DFT results

ωB97X-D3(BJ) run on the product complex of the gas-phase reaction Hf(N(CH3)2)3Cp + SiH(NH2)3 → HfH(N(CH3)2)3 + Si(NH2)3(cyclo[CHCHCHCHCH]), singlet; second reactant: a molecular model of a hydride on nitride; surface modeled: silicon nitride finished: molar entropy at 298 K and 1 bar referenced to the isolated reactants = -231.3 J/(mol K), length of the shorter additional bond between the reactants (Hf-N) = 2.38 Å, Hf–N Mayer bond order (shorter extra bond linking the reactants) = 0.38, r(Hf-N) for the longer additional inter-reactant bond = 2.41 Å, Hf–N Mayer bond order (longer extra bond linking the reactants) = 0.36, N···Si separation in the additional bonding contact between the reactants = 1.98 Å
ωB97X-D3(BJ) run on reactant complex of the gas-phase abstraction Hf(N(CH3)2)3Cp + OH → Hf(CH3NCH2)(N(CH3)2)2Cp + H2O, spin multiplicity 2 finished: molar entropy at 298 K and 1 bar referenced to the isolated reactants = -155.6 J/(mol K), Hf···O separation in the additional bonding contact between the reactants = 2.00 Å, Mayer bond index of the additional Hf–O bond joining the two reactants = 1.12, net charge of the first reactant fragment from Hirshfeld population analysis = 0.25 e, integrated spin density on the atoms of reactant 1 = 1.00